Calculations on O32Pb8Ti7Zr (Fmm2, orthorhombic) with HSE06 yield a volume of 12 Å³ per atom. Calculations on Ga8Sn (I4/mmm, tetragonal) with GGA-PBEsol yield a formation energy of 0.0 eV per atom. With r²SCAN, we obtain for O14Rb3V5 (P31m, trigonal) a density of 3.49 g/cm³, an energy above competing phases of -14 meV/atom and a cohesive energy of 5.51 eV/atom. Calculations on Ge3Sc (Cmcm, orthorhombic) with r²SCAN yield a density of 5.91 g/cm³, an energy above competing phases of 63 meV/atom, a cohesive energy of 4.30 eV/atom and a states at Fermi level of 0.31 per eV per atom.